Computed values

We ran r2SCAN on PdPt5 in C2/m (at 2.5 GPa) and found that its electronic density of states near the Fermi level (within about 0.2 eV) is 1.698 states/eV per atom.
When Al5N3As2 in Cm is calculated with r2SCAN, the electronic density of states near the Fermi level (within about 0.2 eV) is 0.031 states/eV per atom.
When ReFeGe in P6_3/mmc is calculated with rSCAN, the electronic density of states near the Fermi level (within about 0.2 eV) is 0.805 states/eV per atom, the degree of spin polarisation around EF is -48.38 % and the maximum local spin moment is 2.372 μ_B.
We ran HSE06 on Ca2Ni4AgAs3 in P-4m2 and found that its electronic density of states near the Fermi level (within about 0.2 eV) is 0.386 states/eV per atom.
We ran PBEsol on Ta4SnC2Se in P-6m2 and found that its electronic density of states near the Fermi level (within about 0.2 eV) is 0.357 states/eV per atom.
When BaSrPt2Al3 in Cm is calculated with r2SCAN, the electronic density of states near the Fermi level (within about 0.2 eV) is 0.449 states/eV per atom.
When TaW3C2N2 in Cm is calculated with optB88-vdW, the electronic density of states near the Fermi level (within about 0.2 eV) is 0.227 states/eV per atom.
We ran HSE06 on SbSeO in I4/mmm (on the lattice of SbSO) and found that its electronic density of states near the Fermi level (within about 0.2 eV) is 0.056 states/eV per atom.